Simulation summary

PBE gives the (010) facet of FeB-type HfSi (5.7 Å thick film) a calculated band gap of 0.00 eV. PBEsol gives Te substituting for Sb (site 3 of 3) in Al4PSb3 (Cm) (8.33% Te) a lattice constant a of 15.59 Å, a lattice constant b of 4.278 Å, a lattice constant c of 7.275 Å, a mean distance from the doped site to its 4 nearest neighbours of 2.740 Å and a change in volume per atom of 0.174 %. r²SCAN predicts that a neutral Te vacancy in Cu3TeS3Cl (R3m) (32-atom cell, from the pure elements) has a formation energy of 1.79 eV. MACE-MPA-0 (machine-learned potential) predicts that the (100) facet of rutile-type SiO2 (18.9 Å thick film) has a surface energy of 0.96 J/m². When SiO2 (phase not stated) is measured, the mean surface energy is 0.307 J/m² (silica). PBEsol gives the (010) facet of NbW (Cmmm, no. 65) (6.8 Å thick film) a mean distance to the nearest neighbour of 2.733 Å, a distance between the film's outermost nuclei of 4.576 Å and a shortest distance between two atoms of 2.686 Å. PBEsol predicts that the (11-20) facet of RhCo (P-6m2, no. 187) (8.0 Å thick film) (remark: doubtful: it includes the strain energy of another functional's geometry) has a surface energy of 2.70 J/m². HSE06@PBE gives a sheet of HfSn2S5Se (Cm) (2 layers) a calculated band gap of 1.31 eV. PBE gives the (100) facet of Hf4ZnSi (I422, no. 97) (13.2 Å thick film) a mean distance to the nearest neighbour of 2.725 Å, a distance between the film's outermost nuclei of 11.53 Å and a shortest distance between two atoms of 2.631 Å. r²SCAN predicts that the (001) surface of MgTiN2 (Pnma) (10.7 Å film) (remark: doubtful: it includes the strain energy of another functional's geometry) has a surface energy of 1.60 J/m². PET-MAD-S 1.6+D3(BJ) (machine-learned potential) predicts that ordered In0.5Ga0.5P0.5As0.5 (Pmc2_1, no. 26) has a volume of 23.8 Å³ per atom. HSE06+D3(BJ) gives the (11-20) facet of ordered In0.25Ga0.25Al0.5P (R3m, no. 160) (5.9 Å thick film) a calculated band gap of 1.18 eV. PBEsol predicts that the (101) facet of CuBi2 (I4/mcm, no. 140) (8.8 Å thick film) (remark: doubtful) has a density of states within about 0.2 eV of the Fermi level of 0.511 states/eV per atom. revTPSS gives ordered Hf0.75Zr0.25N (Pm-3m, no. 221) a density of states within about 0.4 eV of the Fermi level of 0.312 states/eV per atom and an energy of mixing from ZrN and HfN in the Fm-3m structure of 2.951 meV/atom. PBEsol gives a neutral Cd vacancy in CdBiO2Br (P21/m) (30-atom cell) a mean outward shift of the defect site's first shell of neighbours of 0.190 Å and a largest shift of a host atom of 0.842 Å. r²SCAN gives the (11-20) facet of MgScGaO4 (R3m, no. 160) (6.6 Å thick film) an electron affinity of 2.32 eV. PBE predicts that the (101) surface of CuAl2-type Ta2Ni (I4/mcm) (5.8 Å film) has a work function of 4.16 eV. SevenNet-0 (machine-learned potential) gives Nb2Cr2CN (P4mm, no. 99) an elastic constant C44 of 62.63 GPa, a Poisson's ratio (Hill average) of 0.371, a longitudinal speed of sound in a polycrystal of 6.769 km/s, a transverse speed of sound in a polycrystal of 3.060 km/s and an elastic Debye temperature of 457.7 K. PBE+D3(BJ) gives Ga6TeSe3S2 (Cm, no. 8) a hole mass (harmonic mean over directions) of 0.267 m_e. PBE gives ordered Hf0.5Zr0.5C (P4/mmm, no. 123) a volume of 12.8 Å³ per atom. r²SCAN gives Bi substituting for Si (site 4 of 4) in Ti3PdSi4 (Pm) (12.5% Bi) a lattice constant a of 5.071 Å, a lattice constant b of 3.655 Å, a lattice constant c of 6.967 Å, a mean distance from the doped site to its 9 nearest neighbours of 2.910 Å and a change in volume per atom of 8.403 %. r²SCAN gives LaAu2 (P6/mmm, no. 191) a calculated band gap of 0.00 eV. PBEsol predicts that DyMn2Si2 (I4/mmm, no. 139) has a lattice constant a of 3.852 Å, a lattice constant c of 10.14 Å, a density of 7.253 g/cm³, a mean distance to the nearest neighbour of 2.461 Å and a shortest distance between two atoms of 2.330 Å. As measured, it has a = 3.923, c = 10.453 Å (ThCr2Si2 type, powder, X-ray diffraction). HSE06@PBE gives the (11-20) facet of CdHgZnS3 (P3m1, no. 156) (4.1 Å thick film) a calculated smallest direct gap of 2.842 eV. LDA predicts that the (0001) surface of AgCu3O2 (R-3m) (6.2 Å film) (remark: doubtful: it includes the strain energy of another functional's geometry) has a surface energy of 0.49 J/m².